Crystal & Space group & Case & Theory & Remark & Result \\
\hline
Y$_2$Ni$_2$BiSb & R3m & under biaxial strain of +3% in the (0001) plane & PBEsol & - & unit-cell parameter a 4.609 Å; c-axis length 21.48 Å; calculated density 7.892 g/cm^3; mean nearest-neighbour (NN) spacing 2.682 Å; shortest center-to-vertex distance in the Y coordination polyhedron 2.655 Å; maximum first-shell bond length around yttrium 3.241 Å \\
ordered Sn$_{0.5}$Ge$_{0.25}$Si$_{0.25}$ & P3m1 & external pressure of 1.5 GPa & PBEsol0 & doubtful: the run may have ended in a false, metastable or unconverged electronic or spin state & calculated E$_g$ 0.00 eV \\